DFT results

formula	case	functional	remark	core-level Hf 4f7/2 binding energy (from the vacuum level of the adsorbate-free surface, calibrated to one measured line) [eV]
clean monoclinic HfO<sub>2</sub>(-111) slab	surface Hf atom (bonded to 6 O, and to O and C of the adsorbate; 0.9 Å below the adsorbate-free surface's top heavy atom) beside intact adsorbed CO2, adsorbate coverage of 0.76 per nm²	HSE06 ΔSCF on r2SCAN+rVV10 geometries	its lab check passed, but had no case like this; its calibration, in a metal, may not carry over; less sure for a transition metal in a compound	21.87